Computed values

Q: What does PBEsol on HSE06 geometries give for the Ru_{Hf} defect in monoclinic HfO2 (P2_1/c, monoclinic) (charge -1, spin 1/2, about C1 symmetry)?
A: The net unpaired spin on all hafnium atoms combined is 0.01 electrons, the net unpaired spin on all oxygen atoms combined is 0.18 electrons and the net unpaired spin on all ruthenium atoms combined is 0.80 electrons.